First-principles data

With HSE12, we obtain for ZnV₂Te₄ (C2/m) a theoretical energy band gap of 0.00 eV.
With HSE, we obtain for Mo₃Pd (Pm3̄n) (on the lattice of Nb3Pd) a theoretical energy band gap of 0.00 eV.